Simulation summary

[r²SCAN+rVV10] slab model of the orthorhombic Pca21 ZrO2 (011) surface (free-standing, 8 cation layers), polar axis c, 1×2 cell, with 1 × (F⁻ added on the positive face and O replaced by F on the negative face) per 76 Å² cell (remark: not checked against measurements; it may have no barrier to the lower form; only metastable): vacuum level at the polarization's positive face minus that at its negative face = 0.19 eV
[LDA on r²SCAN+rVV10 geometries] slab model of the orthorhombic Pca21 HfO2 (111) surface (free-standing, 2 cation layers), polar axis c, with 1 × (OH⁻ added on the positive face and H⁺ added on the negative face) per 45 Å² cell (remark: not checked against measurements; sensitive to the arrangement of H): vacuum level at the polarization's positive face minus that at its negative face = 0.71 eV
[r²SCAN on r²SCAN+rVV10 geometries] a free-standing (101) film of 8 cation layers cut from polar orthorhombic (Pca21) Hf0.5Zr0.5O2, polar axis c, Hf and Zr in alternate planes, at -1.5% biaxial strain, with 1 × (OH⁻ added on the positive face and H⁺ added on the negative face) per 36 Å² cell (remark: not checked against measurements; sensitive to the arrangement of H): vacuum level at the polarization's positive face minus that at its negative face = 0.04 eV